Simulation summary

- substrate-free (001) film of beta-Ga2O3 (C2/m) made up of 8 cationic layers, bare slab, Miller indices for a 12.2 × 3.0 × 5.8 Å cell: r2SCAN+rVV10 (remark: not checked against measurements) surface stress f along the 3.04 Å cell axis (f > 0 for tension) 0.06 N/m, surface stress component perpendicular to the 3.04 Å axis (positive in tension) 2.03 N/m, magnitude of the surface shear stress along the 3.04 Å cell edge 0.00 N/m